DFT results

Within r²SCAN, half-Heusler MnCoSb (111) is found to have a γ_surf of 1.37 J/m².